compound & system & theory & shortest Co–Ge distance around Co (×4) [Å] & cobalt–germanium separation for the 5th to 10th closest neighbouring germanium atoms [Å] \\
\hline
germanium & Co at an interstitial site (Co$_\text{i}$), +1 charge state with 2 unpaired e⁻ & DFT-PBEsol & 2.52 & 2.85 \\